Calculations on Na₂PdO₂ (space group Immm) with r2SCAN+rVV10 yield a density of 4.87 g/cm³ and a cohesive energy of 3.69 eV/atom. As measured, Na2PdO2 (orthorhombic) has a density of 4.6 g/cm³ (X-ray density, X-ray diffraction).
With r2SCAN+rVV10, we obtain for CsAgCl₂ (space group P3₁21) a density of 3.75 g/cm³, an energy above competing phases of 61 meV/atom and a cohesive energy of 3.10 eV/atom.
With r2SCAN+rVV10, we obtain for RbAuSe (space group Cmcm) a density of 6.39 g/cm³, an energy above competing phases of -43 meV/atom and a cohesive energy of 3.26 eV/atom.
With r2SCAN meta-GGA, we obtain for Mn2CoH5 (space group I4mm) a density of 4.87 g/cm³, an energy above competing phases of -41 meV/atom and a cohesive energy of 2.95 eV/atom.